| Crystal | Symmetry | Case | Method | Electronic DOS in a window of about ±0.4 eV centered on the Fermi energy [states/eV per atom] |
|---|---|---|---|---|
| Hf$_2$CoNiSi$_2$Ge$_2$ | P1 | P1 chemical order, 38% hetero-pairs | hybrid DFT (HSE06) | 0.276 |
| RuCo2Ni2Si10 | R3m | - | DFT-PBEsol | 0.271 |